{"formula": "Hf(NH2)Cl2(ad) → Hf(HCl)(NH)Cl(ad) on HfN(100) (Hf/N-terminated)", "xc": "optB88-vdW//rev-vdW-DF2", "remark": "the same calculation in rev-vdW-DF2 missed its lab check; the path's real top is probably higher; only an estimate, as no saddle converged", "energy barrier for the surface reaction from the adsorbed initial state [eV]": 2.22}
{"formula": "amorphous In-Ga-Zn oxide (In:Ga:Zn = 3:1:1)", "case": "O atom (bonded to 3 In and 1 Zn; 3.62 Å from the defect) at interstitial H (charge +1; as a hydroxyl; nearest metals Zn at 2.4 Å, In at 2.6 Å, In at 2.7 Å, In at 2.8 Å and In at 3.4 Å)", "xc": "r2SCAN", "remark": "not checked against measurements; a learned potential made the glass; without the cell's charged background, about 0.2 eV higher per unit of positive charge; with the core hole its sign may differ", "O 1s XPS binding energy shift (initial-state approximation) referenced to the mean of all O sites in the defect-free film [eV]": 0.31, "change in the atom's initial-state O 1s binding energy on introducing the defect [eV]": 0.06}
{"formula": "MoN", "sg": "Pnma", "case": "interstitial P, another low site, P takes a site of N and pushes that atom out, P next to 6 Mo and 7 N, host N displaced off the lattice sites, 0.07 Å from the nearest ideal N site", "xc": "r2SCAN", "remark": "rough, from a coarse k-mesh", "relaxation volume [Å3]": 20.5}
{"formula": "4H-SiC", "case": "Mg_Si–N_C center, ground-state structure at each charge state q", "xc": "HSE06", "remark": "not checked against measurements", "lowest principal value of the elastic dipole tensor for q = +1, E_F = E_VBM (positive = expansive) [eV]": -0.4, "second-largest principal value of the elastic dipole tensor P_ij at q = +1 with the Fermi level at the valence band edge (positive sign for expansion) [eV]": 5.5, "largest principal elastic dipole component, q = +1, Fermi level referenced to and set at the VBM (positive sign for lattice dilation) [eV]": 14.0}
{"formula": "c-Si", "case": "Au_Si–Li_i center, total spin moment of 1 μB in the -1 charge state and 0 μB in the -2 charge state", "xc": "HSE06", "remark": "such energies were too low in their lab check", "vertical defect-to-conduction-band transition energy, initial charge -2 [eV]": 0.13, "vertical optical emission energy, defect to valence band, charge -2 before capture [eV]": 1.01}
{"formula": "monoclinic HfO2", "sg": "P2_1/c, No. 14", "case": "Ag_Hf, charge +2, spin 1/2, about C1 symmetry, nucleus: O with 1 Ag at 2.07 Å and 3 Hf at 2.17 to 2.36 Å, 2.71 Å from the atom with the most spin", "xc": "HSE06", "¹⁷O principal hyperfine coupling constant (smallest in magnitude) [MHz]": -0.84, "¹⁷O HFC principal value A_ii (second largest in magnitude) [MHz]": 1.16, "largest-magnitude principal value of the ¹⁷O hyperfine tensor [MHz]": -16.1, "A_iso^core(¹⁷O) [MHz]": 4.95}
{"formula": "GaN(0001) with adsorbed H", "case": "reaction GeH4(g) + H* → GeH3* + H2(g) (exchange with a surface group; the molecule's H atom bonds to the surface group's H atom, and the rest of the molecule stays on the surface) at a surface Ga atom, H coverage of 3/4 monolayer, surface supercell of 1.05 nm²", "xc": "transition-state theory on rev-vdW-DF2//r2SCAN+rVV10", "remark": "not checked against measurements", "lg(r/s⁻¹) per free surface site, gas → TS, 1 Torr, 700 °C": 1.0, "lg(r/s⁻¹) per free surface site, gas → TS, 1 Torr, 900 °C": 1.4, "lg(r/s⁻¹) per free surface site, gas → TS, 1 Torr, 1100 °C": 1.8, "base-10 logarithm of the rate constant (s⁻¹) at 700 °C, with the adsorbed state as the initial state": 7.1, "base-10 logarithm of the rate constant (s⁻¹) at 900 °C, with the adsorbed state as the initial state": 7.9, "base-10 logarithm of the rate constant (s⁻¹) at 1100 °C, with the adsorbed state as the initial state": 8.5}
{"formula": "inward migration of oxygen at the Si/Ti-terminated (0001) surface of Ti5Si3", "case": "weakest-bound of 2 O adatoms per supercell (4.2 atoms/nm²), from its preferred subsurface site in the top 2.15 Å to its preferred site 2.15 to 4.3 Å below the surface, others still adsorbed", "xc": "RPBE on rescaled rev-vdW-DF2 geometries", "remark": "not checked against measurements", "zero-point-exclusive overall barrier height [eV]": 1.87}
{"formula": "Mo3Al", "sg": "Pm-3n, No. 223", "case": "vacancy-assisted silver migration, replacing molybdenum, with a molybdenum-site vacancy as its partner", "xc": "optB86b-vdW on r2SCAN geometries", "remark": "not checked against measurements; an upper bound; activation energies built on it missed their lab check", "E_m along [010] [eV]": 3.56, "upper limit on the migration energy for diffusion in all three dimensions [eV]": 4.05, "highest transition-state energy among the impurity hops, referenced to the ground-state impurity–vacancy complex [eV]": 2.37}
{"formula": "grain-boundary diffusion of Ru along the Σ11 (113)[1-10] symmetric tilt boundary of fcc Rh", "xc": "r2SCAN", "remark": "this method missed its lab check; not relaxed in its magnetic state", "Arrhenius activation energy for diffusion along [33-2], including any point-defect formation term [eV]": 3.49, "change in diffusion activation energy from bulk to boundary (direction of lowest activation energy) [eV]": -1.36, "Q_gb − Q_v + E_seg (minimum over directions, E_seg < 0 for segregation) [eV]": -1.37}
{"formula": "HfZrO4", "sg": "Pc, No. 7", "case": "Y_Zr–Y_Zr center, ordered phase of the alloy, minimum-energy defect configuration at each q", "xc": "HSE06", "remark": "not checked against measurements", "algebraically smallest eigenvalue of P_ij, the elastic dipole tensor, in the 0 charge state (positive if the crystal expands) [eV]": 11.2, "P_2 (q = 0), elastic dipole tensor eigenvalue with P_1 ≤ P_2 ≤ P_3 (positive for expansion) [eV]": 27.1, "largest principal value of the elastic dipole tensor in charge state 0 (positive for lattice expansion) [eV]": 31.3}
{"formula": "oxygen vacancy with an added nitrogen atom near the interface of monoclinic HfO2(001) deposited on amorphous SiO2", "case": "distance to interface 1 = 0.7 Å, in m-HfO2", "xc": "HSE06", "remark": "one site in one model", "net spin polarization N↑ − N↓ in charge state 0 [μ_B]": 1, "length of the shortest bond formed by the N atom, with Si, charge state 0 [Å]": 1.954, "IAO charge on the nitrogen atom (q = 0) [e]": -0.69, "Hirshfeld spin moment of the N atom carrying the most spin, charge state 0 [μ_B]": 0.72}